{"formula": "fluorite-type PtIn2", "case": "applied [110]–[001] shear of +4.5%", "xc": "SevenNet-l3i5 (machine-learned potential)", "remark": "without LO-TO splitting", "highest zone-center phonon frequency [cm⁻¹]": 121}
{"formula": "Ga6P2As3Sb", "sg": "No. 115", "xc": "SevenNet-0 (machine-learned potential)", "remark": "without LO-TO splitting", "highest zone-center phonon frequency [cm⁻¹]": 324}
{"formula": "Mg3GaO", "sg": "No. 221", "xc": "hybrid DFT (HSE06)", "remark": "without LO-TO splitting", "highest zone-center phonon frequency [cm⁻¹]": 376}
{"formula": "Rb4AlGa3Si2Ge2", "sg": "No. 44", "case": "[001] axis strained uniaxially by +2.4%", "xc": "DFT (r2SCAN)", "remark": "without LO-TO splitting", "highest zone-center phonon frequency [cm⁻¹]": 425}
{"formula": "Sn2PtS3Se3", "sg": "No. 8", "case": "(001) biaxial strain, ε∥ = +2%, ε⊥ = 0", "xc": "rVV10", "remark": "without LO-TO splitting", "highest zone-center phonon frequency [cm⁻¹]": 291}
{"formula": "BaZrSe3", "sg": "No. 65", "xc": "MACE-MPA-0 (machine-learned potential)", "remark": "without LO-TO splitting", "highest zone-center phonon frequency [cm⁻¹]": 195}
{"formula": "YScIn2N4", "sg": "P4mm", "case": "+2% biaxial strain in the (001) plane", "xc": "DFT (r2SCAN)", "remark": "without LO-TO splitting", "highest zone-center phonon frequency [cm⁻¹]": 645}
{"formula": "HfZr2PbO8", "sg": "I-42m", "case": "at 10 GPa", "xc": "DFT (r2SCAN)", "remark": "without LO-TO splitting", "highest zone-center phonon frequency [cm⁻¹]": 709}
{"formula": "Ir2ZnAl", "sg": "No. 123", "xc": "rev-vdW-DF2", "remark": "without LO-TO splitting", "highest zone-center phonon frequency [cm⁻¹]": 351}
{"formula": "Sc4La3BiO12", "sg": "No. 1", "case": "under biaxial strain of +1% in the (001) plane", "xc": "DFT-PBEsol", "remark": "without LO-TO splitting", "highest zone-center phonon frequency [cm⁻¹]": 673}
{"formula": "Nb7Au", "sg": "No. 123", "case": "P = 16 GPa", "xc": "MACE-MPA-0 (machine-learned potential)", "remark": "without LO-TO splitting", "highest zone-center phonon frequency [cm⁻¹]": 257}
{"formula": "LaPdGa", "sg": "No. 187", "xc": "MACE-MPA-0 (machine-learned potential)", "remark": "without LO-TO splitting", "highest zone-center phonon frequency [cm⁻¹]": 159}
{"formula": "CdZn5S6", "sg": "No. 115", "xc": "DFT-PBEsol", "remark": "without LO-TO splitting", "highest zone-center phonon frequency [cm⁻¹]": 330}
{"formula": "LiAgIn2Te4", "sg": "No. 82", "xc": "DFT (r2SCAN)", "remark": "without LO-TO splitting", "highest zone-center phonon frequency [cm⁻¹]": 310}
{"formula": "KCaSb", "sg": "P63/mmc", "xc": "PET-OMAD-S (machine-learned potential)", "remark": "without LO-TO splitting", "highest zone-center phonon frequency [cm⁻¹]": 173}
{"formula": "MgNi", "sg": "No. 123", "xc": "PET-OMat-S (machine-learned potential)", "remark": "without LO-TO splitting", "highest zone-center phonon frequency [cm⁻¹]": 279}